First-principles data

monoclinic HgCd5O6 (space group #12), V_Hg^0 defect, μ_Hg at the Hg-rich limit by r²SCAN => energy of formation with atoms fixed at their unrelaxed positions 3.11 eV
D022 titanium trialuminide, V_Al^0 defect, Wyck. 2b, frac. coords. 0 0 0.5, Al-rich environment by r²SCAN => energy of formation with atoms fixed at their unrelaxed positions 2.59 eV